{"compound": "MnCaSiO4", "space_group": "Pnma, No. 62", "system": "chemically disordered alloy", "method": "r²SCAN+U", "net spin moment [μB/atom]": 0.00}
{"compound": "Gd0.25Y0.75NbO4", "space_group": "C2/c, No. 15", "system": "chemically disordered alloy", "method": "r²SCAN", "net spin moment [μB/atom]": 0.00}
{"compound": "Gd0.125Y0.875VO4", "space_group": "I41/amd", "system": "random alloy", "method": "r²SCAN", "net spin moment [μB/atom]": 0.00}
{"compound": "(V0.75Cr0.25)2WO6", "space_group": "P4_2/mnm, No. 136", "system": "chemically disordered alloy", "method": "r²SCAN+U", "net spin moment [μB/atom]": 0.00}